DFT results

compound & symmetry & functional & remark & result \\
\hline
rubidium phosphide Rb₂P₃ & Fmmm & HSE06 + spin-orbit coupling & - & σ/τ (undoped, 600 K) 8.6e-06 ×10¹⁸ per Ω m s; σ/τ (undoped, 900 K) 0.0013 ×10¹⁸ per Ω m s \\
barium strontium bismuth oxide BaSr₃Bi₂O & I4mm & HSE06 + spin-orbit coupling & - & intrinsic a-axis conductivity normalised by the relaxation time τ at 300 K 3.9e-06 ×10¹⁸ per Ω m s; intrinsic c-axis conductivity per unit relaxation time (σ_c/τ) at T = 300 K 3.1e-07 ×10¹⁸ per Ω m s \\
titanium platinum indium antimonide Ti₂Pt₂InSb & I4̄2d & HSE06 + spin-orbit coupling & - & intrinsic a-axis conductivity normalised by the relaxation time τ at 600 K 9.4e-05 ×10¹⁸ per Ω m s; intrinsic a-axis conductivity normalised by the relaxation time τ at 900 K 0.0084 ×10¹⁸ per Ω m s; intrinsic c-axis conductivity per unit relaxation time (σ_c/τ) at T = 600 K 8.8e-05 ×10¹⁸ per Ω m s; intrinsic c-axis conductivity per unit relaxation time (σ_c/τ) at T = 900 K 0.0071 ×10¹⁸ per Ω m s \\
TiCoRuAl & F-43m & HSE06 + spin-orbit coupling & - & σ/τ (undoped, 600 K) 0.0087 ×10¹⁸ per Ω m s; σ/τ (undoped, 900 K) 0.20 ×10¹⁸ per Ω m s \\
Ag4(SO4)Te & P213 & HSE06 + spin-orbit coupling & - & σ/τ (undoped, 900 K) 0.00026 ×10¹⁸ per Ω m s \\
CuYCaTe₂Se & Cmcm & r2SCAN + spin-orbit coupling & The undoped crystal's own electrons and holes change the coefficient by 10 μV/K or more up to 10¹⁹ per cm³ at 900 K, and the second set's often at heavier doping and lower temperature too. Those values hang on the gap, and on giving electrons and holes the same relaxation time. r2SCAN usually makes a gap too narrow. HSE06 gives these bands a gap of 1.01 eV & intrinsic c-axis conductivity per unit relaxation time (σ_c/τ) at T = 300 K 1.9e-06 ×10¹⁸ per Ω m s \\
C₉H₉Br₂CuN₂ & C2/m & HSE06 + spin-orbit coupling & The electrons are so heavy that they may hop rather than move in bands, which the calculation assumes & σ_3/τ (undoped, 600 K) 1.4e-05 ×10¹⁸ per Ω m s \\
magnesium aluminum selenide Mg₂Al₂Se₅ & P3̄m1 & HSE06 + spin-orbit coupling & - & intrinsic a-axis conductivity normalised by the relaxation time τ at 900 K 2.5e-05 ×10¹⁸ per Ω m s; intrinsic c-axis conductivity per unit relaxation time (σ_c/τ) at T = 900 K 5.8e-06 ×10¹⁸ per Ω m s \\